Computed values

Ga2GePdSr [Imm2] was studied in r²SCAN, where its colour CIELAB (L*) equals 78, its colour CIELAB (a*) equals 0.00, its colour CIELAB (b*) equals -1 and its colour CIELAB (C*) equals 1.

Within r2SCAN+U, B2NiO6Si [R-3] is found to have a magnetisation of 0.29 T.

As3Sb [R-3m] was studied in r2SCAN+rVV10, where its wavelength (dip in reflectance) equals 520 nm and its reflectance (dip in reflectance) equals 51 %.

AgAuN2Sr4 [Amm2] was studied in r²SCAN, where its reflectance (450 nm) equals 39 %, its reflectance (550 nm) equals 43 %, its reflectance (633 nm) equals 46 % and its reflectance (650 nm) equals 46 %.

Within r²SCAN, Mg3Si2 [P43212] is found to have a states at the Fermi level per eV per atom of its element (Si 3p) of 0.30.

Ga4Ge4La3 [Immm] was studied in r²SCAN, where its mean Bader charge (La) equals 1.43 e, its mean Bader charge (Ga) equals -0.23 e and its mean Bader charge (Ge) equals -0.84 e.

Within r²SCAN, La2NiPdGe4 [Amm2] is found to have an interband ε2 (0.5 eV) of 44, an interband ε2 (0.75 eV) of 32, an interband ε2 (1 eV) of 22, an interband ε2 (1.25 eV) of 19, an interband ε2 (1.5 eV) of 19 and an interband ε2 (2 eV) of 15.

Within HSE06, Li4P4O8N4H4·4H2O [P-1] is found to have a calculated band gap of 6.3 eV.

C12H12Br2MnN4O2 [C2/c] was studied in HSE06, where its calculated band gap equals 2.7 eV.

Within r²SCAN, Hf2MgTi [P4/mmm] is found to have a width of hyperbolic range of 0.00 eV and a mean interband ε2 from 800 to 2500 nm of 37.

Within r2SCAN+rVV10, BiCu2Te2 [P63/mmc] is found to have an interband ε2 (3 eV) of 13 and an interband ε2 (5 eV) of 8.9.

Within r²SCAN, CoIrLa6Sn2 [C2/m] is found to have an interband ε2 (0.5 eV) of 45, an interband ε2 (0.75 eV) of 21, an interband ε2 (1 eV) of 18, an interband ε2 (1.25 eV) of 24, an interband ε2 (1.5 eV) of 23 and an interband ε2 (2 eV) of 19.

C6H12N2NiO6 [P21] was studied in r2SCAN+U+rVV10, where its nearest neighbours (H–O) equals 0.98 Å, its nearest neighbours (N–H) equals 1.02 Å, its nearest neighbours (H–C) equals 1.09 Å, its nearest neighbours (C–O) equals 1.23 Å and its nearest neighbours (Ni–O) equals 2.01 Å.

Ga5P3Te3 [Pmm2] was studied in r2SCAN+rVV10, where its elastic constant (C11) equals 121 GPa, its elastic constant (C12) equals 17.9 GPa, its elastic constant (C13) equals 41.1 GPa, its elastic constant (C22) equals 112 GPa, its elastic constant (C23) equals 41.9 GPa and its elastic constant (C33) equals 96.5 GPa.

Al3Ho2Si2 [C2/m] was studied in r²SCAN, where its formation energy equals -0.6 eV per atom.

Within HSE06, tetragonal SrC2 [I4/mmm] is found to have a calculated least direct gap of 3.80 eV and a calculated band gap with spin-orbit coupling of 2.94 eV.